| Formula | Case | Method | Remark | Arrhenius activation energy of the gaseous product's desorption step, 250 °C [eV] | lg(k_des/s⁻¹) for gaseous product desorption, T = 250 °C |
|---|---|---|---|---|---|
| amorphous SiO2 surface with an OH density of 4.1 nm⁻² | reaction [CHO2]* + HfCl4 → Cl* + [CHO2]HfCl3 at a full inhibitor layer of HCOOH (bound by HCOOH + OH* → CHO2* + H2O; 4.1 per nm²), 1.45 nm² cell, gas at 10 Pa | transition-state theory on optB88-vdW//r2SCAN+rVV10 | not checked against measurements; one patch of a glass that a learned potential made; the slab has a lower form; with estimated vibrations | 1.10 | 8.3 |
| amorphous Si3N4, surface groups: 4.3 NH2/nm² + 4.3 NH/nm² | reaction N-H* + AlMe3 → N-AlMe2* + CH4 (AlMe3 = trimethylaluminium), 1.16 nm² cell, gas at 10 Pa | transition-state theory on optB88-vdW//r2SCAN+rVV10 | not checked against measurements; its edge-sharing tetrahedra may be unusually reactive; one patch of a glass that a learned potential made; the slab has a lower form | 0.10 | 12.5 |
| amorphous HfO2 surface with an OH density of 6.7 nm⁻² | reaction O-H* + Zr(NMe2)4 → O-Zr(NMe2)3* + HNMe2 (Zr(NMe2)4 = tetrakis(dimethylamido)zirconium), 1.19 nm² cell, gas at 10 Pa | transition-state theory on ωB97M-V//r2SCAN+rVV10 | not checked against measurements; an upper limit; one patch of a glass that a learned potential made; with estimated vibrations | 1.01 | 9.4 |